{"formula": "CsZnAs", "sg": "C2/m, monoclinic", "case": "at 1 GPa", "xc": "DFT-PBEsol", "remark": "doubtful", "low-frequency dielectric constant": 11.7}
{"formula": "Fe2RuGa3", "sg": "P4/mmm, tetragonal", "xc": "SevenNet-l3i5 (machine-learned potential)", "enthalpy of formation [eV/atom]": -0.14}
{"formula": "NaAgO2", "sg": "C2/c", "xc": "DFT (LDA)", "cell volume per atom [Å^3/atom]": 13.9}
{"formula": "Ti2ZnAl3", "sg": "R-3m, rhombohedral", "xc": "DFT-r2SCAN", "softest optical mode frequency at q = 0 (negative if unstable) [cm^-1]": 107.7}
{"formula": "In3Al2As3Sb2", "sg": "R3m, rhombohedral", "case": "+3% biaxial strain in the (10-10) plane", "xc": "DFT-PBEsol", "remark": "without LO-TO splitting", "maximum zone-center phonon frequency (no LO-TO splitting) [cm^-1]": 332}
{"formula": "Al3GaInN5", "sg": "Imm2", "xc": "DFT-PBEsol", "low-frequency dielectric constant": 66.9}
{"formula": "MgPb4Se3S2", "sg": "Immm, orthorhombic", "xc": "PBE0", "calculated Eg [eV]": 1.28}
{"formula": "Ca6Se5", "sg": "C2/m, monoclinic", "xc": "DFT (LDA)", "Γ-point frequency of the computational cell's topmost phonon branch [cm^-1]": 258.7}
{"formula": "Al2GaAs3", "sg": "R3, rhombohedral", "case": "on the lattice of Al2GaP3", "xc": "DD-RSH-CAM", "calculated smallest direct gap [eV]": 2.465}
{"formula": "Mg2Y2LuIn", "sg": "P-3m1, trigonal", "xc": "DFT-HSE06", "cell volume per atom [Å^3/atom]": 26.5}
{"formula": "MAX-phase V2GaC", "case": "+3% biaxial strain in the (0001) plane", "xc": "MS-PBEl", "DOS near EF (about ±0.2 eV) [states/eV per atom]": 0.606, "strain energy Es [meV per atom]": 17.33, "avg. in-plane stress (+ = tension) [GPa]": 7.450}
{"formula": "MgAs2", "sg": "I4122, tetragonal", "case": "at 3 GPa", "xc": "DD-RSH-CAM", "calculated Eg [eV]": 1.46}
{"formula": "ZrS2", "sg": "P63mc", "xc": "rev-vdW-DF2", "cell volume per atom [Å^3/atom]": 22.8}
{"formula": "BaSrCdAs2", "sg": "Cmc21, orthorhombic", "xc": "DFT-PBEsol", "cell volume per atom [Å^3/atom]": 29.4}
{"formula": "MgCd2SeSTe", "sg": "Cm, monoclinic", "xc": "DFT-HSE06", "calculated Eg [eV]": 2.00}
{"formula": "Ti8Mo2NiPt", "sg": "I4/mmm", "case": "+0.75% biaxial strain in the (100) plane", "xc": "DFT-r2SCAN", "DOS near EF (about ±0.4 eV) [states/eV per atom]": 1.265, "strain energy Es [meV per atom]": 1.104, "avg. in-plane stress (+ = tension) [GPa]": 1.443}
{"formula": "HfZr2C2", "sg": "R-3m, rhombohedral", "xc": "DFT-PBEsol", "electrical resistivity at 300 K [micro-ohm cm]": 18.4}
{"formula": "CuPt-type In0.5Al0.5P", "case": "at 6 GPa", "xc": "GW (G0W0 from PBEsol)", "calculated smallest direct gap [eV]": 2.712, "expt.": "In0.5Al0.5P (alloy, F-43m): smallest direct gap 2.61 eV (film, 6e+17 carriers per cm³, p-type cladding layer in laser structure, photoreflectance)"}
{"formula": "CsSrAs", "sg": "P4/nmm, tetragonal", "xc": "DFT-PBEsol", "softest optical mode frequency at q = 0 (negative if unstable) [cm^-1]": 30.96}
{"formula": "Mg3Y2Hf", "sg": "P4/mmm, tetragonal", "xc": "PET-OMAD-S (machine-learned potential)", "softest optical mode frequency at q = 0 (negative if unstable) [cm^-1]": 80.04}
{"formula": "1T-HfS2", "sg": "P-3m1", "case": "+1% uniaxial strain along [1-100]", "xc": "rev-vdW-DF2", "cell volume per atom [Å^3/atom]": 22.2}
{"formula": "CaTi2S5", "sg": "C2, monoclinic", "xc": "r2SCAN0", "cell volume per atom [Å^3/atom]": 21.4}
{"formula": "Ti2MoAl", "sg": "P42/mmc, tetragonal", "xc": "PET-OMAD-S (machine-learned potential)", "cell volume per atom [Å^3/atom]": 15.5}
{"formula": "Pb4SSe2Te", "sg": "P-4m2", "xc": "DFT-PBEsol", "cell volume per atom [Å^3/atom]": 39.6}